First-principles data

orthorhombic Sr₂CdAsSb (Cmc2₁, #36), (010) in-plane biaxial strain of +1.5%, no out-of-plane cell relaxation
functional: DFT-PBEsol
ΔE vs. the undeformed cell: 4.139 meV atom⁻¹
average in-plane normal stress (+ tensile, − compressive): 1.410 GPa

wurtzite ZnS (P63mc), +4.5% shear strain between [0001] and [11-20]
functional: DFT-PBEsol
ΔE vs. the undeformed cell: 3.447 meV atom⁻¹
τ_shear: 1.272 GPa